Computed values

At the BEEF-vdW on rev-vdW-DF2 geometries level, an ordered monolayer of the thiol C12H23F3S (R-SH → RS* + H*, R = 12,12,12-trifluorododecyl, H* on a surface anion) on bare wurtzite ZnO(10-10) (2.39 molecules/nm², 2 per cell) (remark: not checked against measurements) shows a reaction energy per molecule (from the uncoated surface and the gas, negative if favourable) of -2.57 eV.
At the optB88-vdW on rev-vdW-DF2 geometries level, an ordered monolayer of the carboxylic acid C11H5F17O2 (R-COOH → RCOO* + H*, R = 1H,1H,2H,2H-perfluorodecyl, H* on a surface anion) on bare tetragonal SrTiO3(001), SrO-ended (1.65 molecules per nm², 1 per cell) (remark: not checked against measurements) shows a reaction energy per molecule (from the uncoated surface and the gas, negative if favourable) of -3.78 eV.
At the rev-vdW-DF2 level, an ordered monolayer of the carboxylic acid C12H25NO2 (R-COOH → RCOO* + ½ H2, R = 11-aminoundecyl) on pristine RuAl(110) (3.99 molecules/nm², 1 per cell) (remark: not checked against measurements; r2SCAN+rVV10's magnetism here may be an artefact) shows a reaction energy per molecule (from the uncoated surface and the gas, negative if favourable) of -2.32 eV, a reaction energy per area (from the uncoated surface and the gas, negative if favourable) of -9.3 eV/nm² and a work function of the uncoated surface of 4.95 eV.
According to r2SCAN+rVV10 on rev-vdW-DF2 geometries, an ordered monolayer of the sulfonic acid C6H6O3S (R-SO3H → RSO3* + ½ H2, R = phenyl) on adsorbate-free Ru(0001) surface (4.54 molecules/nm², 2 per cell) (remark: not checked against measurements) has a reaction energy per molecule (from the uncoated surface and the gas, negative if favourable) of -2.51 eV and a work function of the uncoated surface of 5.16 eV.
At the optB88-vdW on rev-vdW-DF2 geometries level, an ordered monolayer of the thiol C7H8S (R-SH → RS* + H*, R = benzyl, H* on a surface anion) on uncovered (110) surface of SnO2 with the rutile structure (3.11 molecules/nm², 2 per cell) (remark: not checked against measurements; sensitive to the slab's thickness) shows a reaction energy per molecule (from the uncoated surface and the gas, negative if favourable) of -2.34 eV.
According to rev-vdW-DF2, an ordered monolayer of the sulfonic acid C8H18O3S (R-SO3H → RSO3* + H*, R = octyl, H* on a surface anion) on bare α-Al2O3(1-102) slab (4.11 molecules/nm², 1 per cell) (remark: not checked against measurements) has a reaction energy per molecule (from the uncoated surface and the gas, negative if favourable) of -3.98 eV and a reaction energy per area (from the uncoated surface and the gas, negative if favourable) of -16.3 eV/nm².
According to rev-vdW-DF2, an ordered monolayer of the sulfonic acid C8H18O3S (R-SO3H → RSO3* + ½ H2, R = octyl) on adsorbate-free Ir(111) surface (3.93 molecules/nm², 1 per cell) (remark: not checked against measurements; a thicker slab probably binds a little more strongly) has a reaction energy per molecule (from the uncoated surface and the gas, negative if favourable) of -1.54 eV and a reaction energy per area (from the uncoated surface and the gas, negative if favourable) of -6.1 eV/nm².
At the r2SCAN+rVV10 on rev-vdW-DF2 geometries level, an ordered monolayer of C6H6O (R-OH → RO* + H*, R = phenyl, H* on a surface anion) on pristine GaN(10-10) (2.43 molecules/nm², 2 per cell) (remark: not checked against measurements) shows a reaction energy per molecule (from the uncoated surface and the gas, negative if favourable) of -3.42 eV.